compound	symmetry	system	method	volume per atom [Å³ per atom]
Rb2Pt3Te4	Fmmm	-	DFT-LDA	29
Ga2AsP	#115	2:2 superlattice	r²SCAN	21